Q: What does PET-MAD-S 1.6 (machine-learned potential) give for Pb5Ge4Si7 (space group Pm) (remark: without LO-TO splitting)?
A: The maximum zone-center phonon frequency (no LO-TO splitting) is 434 cm^-1.

In the lab, unstrained La2Sn2O7 (pyrochlore, Fd-3m) shows a band gap of 4.5 eV.
Q: What does DFT-HSE06 give for La2Sn2O7 (space group Fd-3m) (+1.5% shear strain between [001] and [110])?
A: The computed band gap is 4.48 eV.

Task: estimate the DFT-HSE06 result for Al2ZnTa (space group I4/mmm) (remark: without LO-TO splitting).
Answer: maximum zone-center phonon frequency (no LO-TO splitting) 347 cm^-1

Task: estimate the DFT-r2SCAN result for Ni4Co3Fe3 (space group P3m1) (remark: doubtful: it includes the strain energy of another functional's geometry).
Answer: formation energy per atom 0.03 eV atom⁻¹

Q: What does OFR2 give for ordered HfSi0.5Ge1.5 (space group C2) (remark: doubtful: it includes the strain energy of another functional's geometry)?
A: The formation energy per atom is -0.45 eV atom⁻¹.

Task: estimate the DFT-r2SCAN result for ordered LaAu2ZnAl0.5Ga0.5 (space group C222) (strained +3.6% in shear between [100] and [010]).
Answer: strain energy Es 2.786 meV/atom and shear stress 1.163 GPa

Task: estimate the rVV10 result for C3H3N7O3 (space group P-1) (+0.8% biaxial strain in the (100) plane).
Answer: computed band gap 2.79 eV

Q: What does SevenNet-0+D3(BJ) (machine-learned potential) give for C4H6N2S2Pb (space group Pmmn)?
A: The volume is 13.9 A^3/atom.